Q: What does PBEsol give for Ba2HfZrSi2O10 (space group P-1, no. 2) (remark: doubtful: the cell and its end members may not have kept one structure)?
A: The energy of mixing ΔE_mix (reference states: BaHfSiO5 and BaZrSiO5, both in space group C2/c) is -0.108 meV atom⁻¹.